DFT results

When CoF6Mg [No. 163] is calculated with r²SCAN+U, the electron effective mass is 37.00 mₑ. We ran r2SCAN on AsNa4S8Y3 [No. 166] and found that its electron effective mass is 0.43 mₑ. When Ag2AuBr6In [No. 146] is calculated with r²SCAN+rVV10, the electron effective mass is 0.28 mₑ. We ran r2SCAN on LiZnAcF6 [P312] and found that its electron effective mass is 0.52 mₑ. We ran r2SCAN on CuLi3Np2Se6 [No. 12] and found that its electron effective mass is 17.00 mₑ. When MoOF3 [Cm] is calculated with r²SCAN+U+rVV10, the electron effective mass is 6.60 mₑ. We ran r²SCAN+rVV10 on InLaTe2 [No. 38] and found that its electron effective mass is 0.16 mₑ. When C7H4FeN3O2S2 [P-1] is calculated with r²SCAN+rVV10, the electron effective mass is 45.00 mₑ. When C7H13N3O3 [P21] is calculated with r²SCAN+rVV10, the electron effective mass is 2.80 mₑ. When EuK2O8PW [No. 73] is calculated with r2SCAN, the electron effective mass is 49.00 mₑ. When GaN5O14 [No. 5] is calculated with r²SCAN+rVV10, the electron effective mass is 39.00 mₑ. When Cs2LiNbSe4 [No. 70] is calculated with r²SCAN+rVV10, the electron effective mass is 1.20 mₑ.